Computed values

crystal	space group	method	largest shear thickness coupling k2 [%]	largest clamped film e31f [C/m²]	largest harvesting figure [GPa]
BaLaMnNbO6	P1	r2SCAN+U and HSE06	3.0	0.84	2.2
FeAlO$_{3}$	Pna2$_{1}$	r2SCAN+U and HSE06	0.8	0.43	1.5
AgZnAsO$_{4}$	I-4	r²SCAN	22.5	1.00	12.8
Cu$_{2}$SiSe$_{3}$	Cc	r²SCAN	0.3	0.14	0.2
Co$_{3}$VSe$_{2}$S$_{2}$	Cmm2	r2SCAN and HSE06	0.1	0.07	0.05
Ba$_{2}$ScInS$_{5}$	Cmc2$_{1}$	r2SCAN+rVV10 and r2SCAN	0.5	0.15	0.22
Rb$_{2}$LiAsO$_{4}$	Cmc2$_{1}$	r²SCAN	0.6	0.10	0.16
AlVMoO$_{6}$	P4$_{2}$nm	r2SCAN+U and HSE06	0.1	0.23	0.11
Ag$_{2}$CdSiO$_{4}$	I-4	r²SCAN	4.0	0.89	3.9
Na$_{3}$SbO$_{3}$	I-43m	r²SCAN	0.1	0.04	0.03
NaCaAlF$_{6}$	P321	r²SCAN	0.1	0.05	0.04
MnSc$_{2}$VO$_{6}$	P1	r2SCAN+U and HSE06	3.8	0.90	4.0